When GeIn₂S₂Te₂ in Imm2 is calculated with DFT-PBE, the density of states N(E) averaged over approximately E_F ± 0.2 eV is 0.233 states/eV per atom. We ran DFT-PBEsol on rock-salt SnP in Fm-3m (-4.5% uniaxial strain along [001]) and found that its density of states N(E) averaged over approximately E_F ± 0.2 eV is 0.329 states/eV per atom and its σ_uniaxial (tensile > 0) is -10.51 GPa. We ran DFT-PBE on WMo₃N₄ (tungsten molybdenum nitride) in P2/m (+3% uniaxial strain along [010], other dimensions held) and found that its density of states N(E) averaged over approximately E_F ± 0.2 eV is 0.453 states/eV per atom, its energy difference ΔE with respect to the unstrained lattice is 15.62 meV atom⁻¹ and its σ_uniaxial (tensile > 0) is 16.16 GPa. We ran DFT-PBEsol on CdPbS2 in P4/mmm (at 6 GPa) and found that its density of states N(E) averaged over approximately E_F ± 0.2 eV is 0.140 states/eV per atom. We ran DFT (r2SCAN) on W₆Mo intermetallic in Fmmm (-2% biaxial strain in the (010) plane) and found that its density of states N(E) averaged over approximately E_F ± 0.2 eV is 0.434 states/eV per atom, its energy difference ΔE with respect to the unstrained lattice is 23.63 meV atom⁻¹ and its mean in-plane normal stress in the tension-positive convention is -12.37 GPa. When TiPt₃Si₄ (titanium platinum silicide) in Pm (-0.75% biaxial strain in the (001) plane) is calculated with WC (remark: doubtful: the average over energy may be far from the value at the Fermi level itself, and can even change the other way), the density of states N(E) averaged over approximately E_F ± 0.2 eV is 0.561 states/eV per atom. When Co₃Ag intermetallic in Pmmm (-1.5% biaxial strain in the (001) plane) is calculated with DFT-PBE, the density of states N(E) averaged over approximately E_F ± 0.2 eV is 1.093 states/eV per atom, the mean Fermi speed is 2.694 10⁵ m/s, the spin polarisation near the Fermi level is -72.05 % and the largest single-site spin moment (m_max) is 1.698 μ_B. When Hf₃Zr₂N₅ (hafnium zirconium nitride) in C2/m (-3% uniaxial strain along [100], other dimensions held) is calculated with DFT (r2SCAN), the density of states N(E) averaged over approximately E_F ± 0.2 eV is 0.300 states/eV per atom, the energy difference ΔE with respect to the unstrained lattice is 15.86 meV atom⁻¹ and the σ_uniaxial (tensile > 0) is -14.72 GPa.